Computed values

orthorhombic CsYZnTe2Se in Cmcm
functional: r2SCAN+rVV10
theoretical lowest direct bandgap: 1.69 eV
theoretical SOC-corrected band gap: 1.53 eV

Pb2HgNpO8 in Cmmm
functional: hybrid DFT (HSE06)
theoretical lowest direct bandgap: 1.94 eV

triclinic zinc hexafluoroantimonate in P-1
functional: hybrid DFT (HSE06)
theoretical lowest direct bandgap: 6.60 eV
theoretical SOC-corrected band gap: 6.57 eV
theoretical lowest direct energy gap with spin–orbit effects: 6.60 eV

monoclinic cesium plutonium oxide (CsPuO4) in P21/c
functional: DFT (r2SCAN)
theoretical lowest direct bandgap: 1.78 eV
theoretical SOC-corrected band gap: 0.92 eV